Calculations on TiSiC₂ [P3m1] (P3m1 chemical order, 25% hetero-pairs) with MACE-MPA-0 (machine-learned potential) yield a configurational energy (P63mc ordering taken as zero) of -20.54 meV/atom.